Formula	Symmetry	Case	Theory	Remark	Result
clean Ir(111) surface	-	C atom (in C7H9; bonded to H and 2 C, and to Ir of the surface; C-C 1.49 to 1.50 Å, C-surface Ir 2.12 Å) of the adsorbed product of the step Ru(EtCp)2 → Ru(EtCp)* + EtCp*, adsorbed at a surface density of 0.98 × 10¹⁴ per cm²	PBEsol ΔSCF on r2SCAN+rVV10 geometries	its lab check passed, but had no case like this; the product may have lower forms	core-level C 1s binding energy (from the Fermi level, calibrated to one measured line) 284.03 eV
amorphous In-Ga-Zn oxide (In:Ga:Zn = 2:1:2)	-	O atom (bonded to 3 In and 1 Zn; 2.71 Å from the defect) at two interstitial H from a split H2 (charge 0; as one H on metal and a hydroxyl; the metals nearest to either H are In at 1.9 Å, Zn at 2.4 Å, Zn at 2.4 Å, Zn at 2.5 Å and Zn at 2.5 Å)	r²SCAN	not checked against measurements; a learned potential made the glass; with the core hole its sign may differ	initial-state O 1s binding-energy shift (relative to its element's mean in the defect-free film) -0.34 eV; initial-state O 1s binding-energy shift (relative to the same atom without the defect) -0.26 eV
AlH₃* → AlH₂* + H* on Al/Cu-terminated θ-CuAl₂(101)	-	-	harmonic transition-state theory on rev-vdW-DF2	this method missed its lab check on barriers	log10 of the forward rate constant in s⁻¹ (200 °C) 11.0; log10 of the forward rate constant in s⁻¹ (300 °C) 11.4; log10 of the forward rate constant in s⁻¹ (400 °C) 11.6; log10 of the backward rate constant in s⁻¹ (300 °C, per site at unit coverages) 9.9; log10 of the reaction probability per collision from the gas (300 °C) 0.0
wurtzite gallium nitride	-	B-F pair (B_Ga–Fᵢ), charge 0, spin 1/2, about Cs symmetry, nucleus: N with 3 Ga at 1.90 to 1.92 Å and 1 F at 2.00 Å, with the most spin	PBEsol on HSE06 geometries	-	isotropic ¹⁴N hyperfine coupling a 28.0 MHz; axial ¹⁴N hyperfine coupling b (A∥ = a + 2b) 36.9 MHz; quadrupole coupling eQVzz/h of ¹⁴N 3.48 MHz; net spin on the atom (in its Voronoi cell) 0.752 electrons
neutral Hf–O bond hydrolysis in Hf(OH)₃–OHf(OH)₃ (HfO₂ cluster model) in water	-	hydrolysis in pure water, 6 additional explicit water molecules	ωB97M-V/C-PCM//B3LYP-D4	this method missed its lab check; the metal has fewer neighbors than in many solids, so may react far more easily than its film; the metal may hold too few waters; ωB97M-V's barriers on metals are below measured ones; forms with a further bridge, which can be much lower, were left out	Gibbs energy barrier at 25 °C (largest rise from the reactants or any minimum reached first) 41.9 kJ/mol; log10 of the Eyring rate per bond in s⁻¹ (25 °C, in pure water) 5.5
amorphous C₉₆H₅₄ (a-C:H, [H] = 36 at.%)	-	reaction C-C + HBr → C-Br + H-C of one molecule with one C-C bond, at one 1.58 Å bond picked for a low transition state, with the attacked C bonded to 4 C, and the leaving C to 1 H and 2 C at angles of 110° and 125° to the bond	PBE0-D3(BJ) on r2SCAN+rVV10 geometries	the glass is a bond-switching model; a higher saddle may lie on the way	computed gap of the cell at Γ (at the transition state) 2.42 eV
ferroelectric lithium tantalate	-	Li-site Pd (Pd_Li)	HSE	-	distance from the Pd atom to its nearest neighbour, O (charge 0) 2.15 Å; displacement of the Pd atom from the lattice site (charge 0) 0.09 Å; distance from the Pd atom to its nearest neighbour, O (charge -1) 2.06 Å; displacement of the Pd atom from the lattice site (charge -1) 0.74 Å
polar orthorhombic (Pca21) Hf0.5Zr0.5O2 with Se on 3.12% of the anion sites	-	stress-free, one quasi-random Hf16Zr16O62Se2 cell, uniform polarization reversal with oxygen crossing the cation planes, through Pbcm	r2SCAN+rVV10	this method missed its lab check; real films switch at far lower fields	intrinsic coercive field from the path's steepest slope (forward) 11.7 MV/cm; intrinsic coercive field from the path's steepest slope (backward) 11.8 MV/cm
oxygen vacancy (V_O) in amorphous indium scandium oxide with In:Sc = 5:1	-	averaged over sites	HISS	a learned potential made the glass; not checked against measurements	lowest single-hop barrier (charge +2, the vacancy moves) 0.65 eV
alpha-Al2O3	R-3c	interstitial Pt, charge -1, spin 1/2, about C1 symmetry, nucleus: Al with 4 O at 1.77 to 2.00 Å, 2.29 Å from the atom with the most spin	HSE	this charge is never the stable one	quadrupole coupling eQVzz/h of ²⁷Al -11.7 MHz; field-gradient asymmetry η 0.52; net spin on the atom (in its Voronoi cell) 0.049 electrons; net s spin on the atom (in its PAW sphere) 0.013 electrons; net p spin on the atom (in its PAW sphere) 0.012 electrons; net d spin on the atom (in its PAW sphere) 0.004 electrons
gas-phase dissociative ionization e⁻ + SiH3(SMe) → SiH3 + SMe⁺ (rearranged) + 2 e⁻	-	-	B2GP-PLYP-D3(BJ)//ωB97X-D3(BJ)	not checked against measurements	thermochemical threshold energy at 0 K 11.43 eV
HfZrO4	Pc	Cr on Hf's site, polar orthorhombic phase, Hf and Zr in alternate (001) planes, charge +1, spin 1/2, about C1 symmetry, nucleus: Zr with 7 O at 2.03 to 2.30 Å, 3.33 Å from the atom with the most spin	DD-PBE0 on HSE06 geometries	hardly checked against measurements for such a metal; may be spin-contaminated; the isotropic part lacks core polarization	axial ⁹¹Zr hyperfine coupling b (A∥ = a + 2b) -1.36 MHz
orthorhombic (Pca2_1) Hf₀.₅Zr₀.₅O₂(001) ferroelectric capacitor with W(110) electrodes at zero bias	-	8 cation planes thick, ordered alloy, bcc W strained to fit the film, abrupt single-domain model, polarization counted from cubic fluorite, with Sc in place of all the outermost cations and 1/2 O removed for each outermost cation at its top interface, at the bottom electrode	RPBE on r2SCAN+rVV10 geometries	the same calculation in r2SCAN+rVV10 missed its lab check; includes any change in the interface's bonding	change in the electron barrier on polarization switching (pointing away from the electrode minus toward it) -0.60 eV
InGaZnO₄ (IGZO)	-	knocked-on oxygen atom, Ga/Zn-ordered layered cell with b shortest and c longest, coordinated by 2 Ga and 2 Zn, 182-atom cell, 0 K, kick direction [1 -0.3 -0.75], 42° off the closest bond direction, missing the O atom 2.6 Å downrange by 0.3 Å	r2SCAN molecular dynamics	-	farthest excursion of the struck atom (after a recoil of 11.9 eV) 1.37 Å; farthest excursion of the struck atom (after a recoil of 14.3 eV) 1.98 Å; farthest excursion of the struck atom (after a recoil of 17.2 eV) 3.39 Å; farthest excursion of the struck atom (after a recoil of 20.6 eV) 2.62 Å
reaction cyclo[CH(SiCl)CHCHCHCH]* → cyclo[CH(Si)CHCHCHCH]* + Cl* on Si-terminated HfSi(210) (axes b < c < a)	-	-	RPBE//rev-vdW-DF2	-	activation barrier from the adsorbed reactant 0.17 eV
Cu₂O (cuprous oxide)	Pn3̄m	Cl-Zn pair (Cl_O–Zn_Cu), global-minimum configuration found for each charge state	DD-r2SCAN	the supercell may bias an open shell's anisotropy; not checked against measurements	lowest principal value of the elastic dipole (positive if it expands the crystal) (charge +1, Fermi level at the valence band top) 13.3 eV; middle principal value of the elastic dipole (positive if it expands the crystal) (charge +1, Fermi level at the valence band top) 13.9 eV; highest principal value of the elastic dipole (positive if it expands the crystal) (charge +1, Fermi level at the valence band top) 16.4 eV
gas-phase ligand-exchange reaction Ta(C₂H₅)F₄ + Zn(C₂H₅)₂ → Ta(C₂H₅)₂F₃ + Zn(C₂H₅)F	-	-	collision-limit rate theory on r2SCAN-D4//ωB97X-D3(BJ)	not checked against measurements; no saddle was found, and the real rate may be far lower; one step's saddle wasn't found in DFT	log10 of an upper bound on the rate constant in cm³ molecule⁻¹ s⁻¹ (100 °C, high-pressure limit) -18.4; log10 of an upper bound on the rate constant in cm³ molecule⁻¹ s⁻¹ (200 °C, high-pressure limit) -16.5; log10 of an upper bound on the rate constant in cm³ molecule⁻¹ s⁻¹ (300 °C, high-pressure limit) -15.2; log10 of an upper bound on the rate constant in cm³ molecule⁻¹ s⁻¹ (400 °C, high-pressure limit) -14.4
amorphous SiO₂/amorphous InGaZnO₄ heterostructure	-	added O atom (bonded to 1 O at 1.46 Å and 1 In at 2.21 Å with an angle of 104°; 3.2 Å into the amorphous InGaZnO4 from the interface) at interstitial O (charge 0; 3.2 Å into the amorphous InGaZnO4 from the interface) in a stack	PBEsol ΔSCF on HSE06 geometries	atoms' shifts narrowly missed their lab check; one small model of the interface; includes a wider rearrangement of the stack	core-level O 1s binding-energy shift (relative to the mean line inside the amorphous InGaZnO4 without the defect) 1.16 eV; initial-state part of the O 1s shift (relative to the mean line inside the amorphous InGaZnO4 without the defect) 1.07 eV; final-state (screening) part of the O 1s shift (relative to the mean line inside the amorphous InGaZnO4 without the defect) 0.09 eV
zinc-blende gallium phosphide	F4̄3m	Ga antisite on the P site (Ga_P), charge 0, spin 1, about C3v symmetry, nucleus: Ga with 4 Ga at 2.35 to 2.50 Å, part of the defect and with the most spin	r2SCAN on HSE06 geometries	the ground state is unsure; the isotropic part lacks core polarization; in a test radical the isotropic part was over 25% off the all-electron value	isotropic ⁶⁹Ga hyperfine coupling a -127 MHz; axial ⁶⁹Ga hyperfine coupling b (A∥ = a + 2b) -45.6 MHz
rutile SnO2	P42/mnm	Rh on Sn's site, net spin 2 μB at charge +1 and 1 μB at charge 0	r²SCAN	such energies were too low in their lab check	vertical emission energy if radiative (electron capture at charge +1) 0.71 eV; vertical photoionization energy (hole release from charge +1) 1.07 eV
wurtzite aluminum nitride	-	Al-site K (K_Al), overall spin moment 0 μB when the defect charge is 0, 1 μB when it is -1	HISS	the spin is unsure; may be a broken-symmetry spin state; such barriers missed their lab check, and real ones can be far lower	Marcus capture barrier (hole capture at charge -1) 0.37 eV
atomic Co on a single PtS₂ sheet (1T polytype, isolated adatom)	-	-	r2SCAN+rVV10	this method missed its lab check on metal adatoms	adsorption energy from the free atom (negative if bound) -2.412 eV
InGaAs2	-	recoiling In atom, CuAu-ordered zinc blende structure, bonded to 4 As, 144-atom cell at 0 K, kicked along [0.59 -0.24 1], 47° from pointing at a bonded neighbour, on a line that passes 1.1 Å from the As atom 4.7 Å ahead, one trajectory after a recoil of 13.1 eV	HSE06 on r2SCAN geometries	not checked against measurements	potential energy over the perfect crystal's (at the trajectory's highest frame) 10.58 eV
first transition state in the aqueous cleavage of the Si-O bond of SiF3-OAl(OH)3⁻ (a cluster model of a silicate of Al) by F⁻	-	3 further explicit waters, etchant at 1 mol/L, associative path; at this point: Si-F forms	ωB97M-V/SMD//B3LYP-D4	continuum solvation is poor at so high a charge	Si-O Wiberg bond order (bond to the leaving group) 0.89; intrinsic atomic orbital charge on the central Si 2.08 e; intrinsic atomic orbital charge on the leaving O -1.06 e; Si-F Wiberg bond order (forming bond) 0.10
elementary step SiFN(CH₃)₂* + * → SiN(CH₃)₂* + F* on Mo₅Si₃(110) with Si termination	-	-	RPBE//rev-vdW-DF2	not checked against measurements	reaction energy (each species adsorbed separately) 0.11 eV
5-layer stack of H-MoTe2 in AbA BcB CaC BcB AbA stacking	-	site letters run upward through the stack, cations lowercase and anions uppercase	rev-vdW-DF2	not checked against measurements	mean electrostatic potential at layer 2's atoms minus layer 1's (from the bottom) -47.8 mV; mean electrostatic potential at layer 3's atoms minus layer 2's (from the bottom) -54.4 mV; mean electrostatic potential at layer 4's atoms minus layer 3's (from the bottom) 54.4 mV; mean electrostatic potential at layer 5's atoms minus layer 4's (from the bottom) 47.8 mV
Si vacancy with added H near the interface of SiO₂ on the polar faces of 4H-SiC	-	depth 0.7 Å in the 4H-SiC, SiO₂ on Si-face (0001), interface 1	r²SCAN	one site in one model; the same calculation in HSE06 missed its lab check	transition level above valence band of 4H-SiC (-2/-3) 2.33 eV
non-polar orthorhombic (Pbcn) Hf0.5Zr0.5O2 with N on 3.12% of the anion sites and F on 3.12% of the anion sites	-	σ = 0, single SQS configuration, Hf₁₆Zr₁₆O₆₀N₂F₂	r²SCAN	not checked against measurements	computed band gap (counting any defect levels) 4.30 eV
Zn replacing Al near the interface of an amorphous Al₂O₃ layer on amorphous In₃GaZn₂O₈	-	layer: amorphous Al₂O₃, distance from interface 1: 5.2 Å, bonded atoms: 5 O	HISS	one site in one model; the same calculation in HSE06 missed its lab check	transition level above valence band of amorphous In3GaZn2O8 (0/-1) 1.13 eV
polar o-Hf₀.₂₅Zr₀.₇₅O₂ with 3.12% of the cations replaced by Ca and 1.56% of the O sites left vacant as compensation	-	zero stress, one Zr₂₄Hf₇CaO₆₃ SQS supercell, coherent switching, oxygen moving across the cation planes, Pbcm pathway	r²SCAN	the same calculation in r2SCAN+rVV10 missed its lab check; real films switch at far lower fields	intrinsic coercive field from the path's steepest slope (forward) 16.1 MV/cm; intrinsic coercive field from the path's steepest slope (backward) 16.3 MV/cm
TiN(100) with Ni in place of one Ti atom 0.2 Å below the surface	-	-	BEEF-vdW on rescaled rev-vdW-DF2 geometries	the same calculation in rev-vdW-DF2 missed its lab check on pure metals; run without spin, though it may be magnetic	substitution energy (Ni taken from ferromagnetic solid Ni, Ti returned to solid Ti) 3.97 eV; segregation energy (from the like site 4.2 Å deep, negative if this site is favored) -0.32 eV
β-Si₃N₄(0001) with 6.0 × 10¹⁴ NH₂/cm² and 6.0 × 10¹⁴ NH/cm²	-	etch step (*N)2SiF2 + HCl(g) + H2O(g) → (*N)SiClF2 + *NH + H2O(g) (HCl breaking the Si-N back bond, with H2O as the proton's relay; once the site has reacted with 1 HF; the site also has a dative bond to *NH2), simulation cell of 1.50 nm²	rev-vdW-DF2//r2SCAN+rVV10	not checked against measurements; other bonds change too	reaction energy (from the separated reactants to the separated products, at the best site found) -0.94 eV